Calculated properties

According to r2SCAN+rVV10, Ag3BiSe3 [R3c, #161] has a volume of 24.0 Å³/atom.

At the r2SCAN level, Sr24Hf5TiO36 [P-3, #147] shows a volume of 15.5 Å³/atom.